Task: estimate the DFT-r2SCAN result for the (11-20) facet of AgCd3 (space group P63/mmc).
Answer: surface energy σ 0.69 J m⁻²

Q: What does DFT-r2SCAN give for the (103) facet of Cs2Zn2As2Cl (space group I4/mmm)?
A: The surface energy σ is 0.33 J m⁻².

Q: What does DFT-r2SCAN give for the (211) facet of Be7B3 (space group Im-3m) (remark: perhaps lowered by a distortion)?
A: The surface energy σ is 0.93 J m⁻².

Q: What does DFT-r2SCAN give for the (111) facet of MnCo2Ga4 (space group P4/mmm)?
A: The surface energy σ is 1.50 J m⁻².

Task: estimate the DFT-PBEsol result for the (112) facet of calcium digermanide (space group I41/amd).
Answer: surface energy σ 0.49 J m⁻²

Q: What does DFT-r2SCAN give for the (001) facet of Li2NiSi (space group P42/mmc) (no spin)?
A: The surface energy σ is 1.00 J m⁻².

Q: What does DFT-r2SCAN give for the (103) facet of Zr4Si7 (space group P-4m2)?
A: The surface energy σ is 1.76 J m⁻².

Q: What does DFT-r2SCAN give for the (100) surface of LiY3S4 (space group Pm-3m)?
A: The surface energy σ is 0.65 J m⁻².

Task: estimate the DFT-r2SCAN result for the (111) facet of CoNi5Si2 (space group P4/mmm).
Answer: surface energy σ 2.37 J m⁻²

Q: What does DFT-r2SCAN give for the (0001) surface of Mg2AlB4O (space group P-3m1)?
A: The surface energy σ is 1.91 J m⁻².

Q: What does r2SCAN+rVV10 give for the (11-20) facet of LiGa3SnP4 (space group P3m1)?
A: The surface energy σ is 1.06 J m⁻².

Q: What does DFT-PBEsol give for the (310) surface of LiMg6N4 (space group P-43m)?
A: The surface energy σ is 0.09 J m⁻².